[HSE] CsAlI4 (space group I41/amd): calculated smallest valence-to-conduction band separation at the same k-point = 4.26 eV